Simulation summary

Si: silicon with 4 O added and 1 Si removed, structure 9b5f59 | r2SCAN | energy from the start: -0.89 eV